Calculated properties

AgCu2PS4 (Pmn21) by r2SCAN+D3(BJ) (remark: doubtful: it includes the strain energy of another functional's geometry) => ΔH_f -0.37 eV atom⁻¹
ZrSe2 (Pca21) by LAK (remark: doubtful: it includes the strain energy of another functional's geometry) => ΔH_f -1.32 eV atom⁻¹
Ca2N2I (C2/c) by r2SCAN meta-GGA => ΔH_f -1.16 eV atom⁻¹
Sc4FeAl3 (P4/mmm) by DFT (PBEsol) => ΔH_f -0.41 eV atom⁻¹
MgSn2As2 (R-3m) by MACE-MPA-0 (machine-learned potential) => ΔH_f -0.22 eV atom⁻¹
Sc6RhAs2 (P-62m) by rev-vdW-DF2 (remark: doubtful: it includes the strain energy of another functional's geometry) => ΔH_f -0.89 eV atom⁻¹
CaAg2GeSi (I4mm) by SevenNet-l3i5 (machine-learned potential) => ΔH_f -0.30 eV atom⁻¹
VMoMn2Co12 (Imm2) by r2SCAN meta-GGA (remark: doubtful) => ΔH_f 0.09 eV atom⁻¹
Zr12PdIn3 (P4/mmm) by HSE06 hybrid DFT => ΔH_f -0.24 eV atom⁻¹
BaHfSe3 (P-1) by PET-OMat-S (machine-learned potential) => ΔH_f -1.61 eV atom⁻¹
Rh5Ni (P4/mmm) by r2SCAN meta-GGA => ΔH_f 0.03 eV atom⁻¹
Mg2Ge2SbAs2P (C2) by MS2 => ΔH_f -0.27 eV atom⁻¹
B19 MoRh by HSE06 hybrid DFT (remark: doubtful: it includes the strain energy of another functional's geometry) => ΔH_f -0.22 eV atom⁻¹
Ge2BiSb3Te8 (Pm) by rev-vdW-DF2 => ΔH_f -0.13 eV atom⁻¹
Sr3CaAg8 (C2) by optPBE-vdW (remark: doubtful: it includes the strain energy of another functional's geometry) => ΔH_f -0.35 eV atom⁻¹
Ta3NbNi12 (Immm) by DFT (PBEsol) => ΔH_f -0.37 eV atom⁻¹
CrRu2 (P63/mmc) by PET-OMat-S (machine-learned potential) => ΔH_f 0.08 eV atom⁻¹
SrPd2In (R-3m) by r2SCAN+SOC => ΔH_f -0.69 eV atom⁻¹
TaNb3C2 (Pmc21) by PET-OMat-S (machine-learned potential) => ΔH_f -0.53 eV atom⁻¹
Zr6SiSb2 (P-62m) by optPBE-vdW (remark: doubtful: it includes the strain energy of another functional's geometry) => ΔH_f -0.69 eV atom⁻¹
MgYPt2 (Fm-3m) by r2SCAN meta-GGA => ΔH_f -1.07 eV atom⁻¹
chalcopyrite CdSnSb2 by BEEF-vdW (remark: doubtful: it includes the strain energy of another functional's geometry) => ΔH_f -0.02 eV atom⁻¹
SrMg3La2 (P4/mmm) by HSE06 hybrid DFT (remark: doubtful: it includes the strain energy of another functional's geometry) => ΔH_f -0.13 eV atom⁻¹
BaScCuTe3 (P21/m) by HSE06 hybrid DFT => ΔH_f -1.39 eV atom⁻¹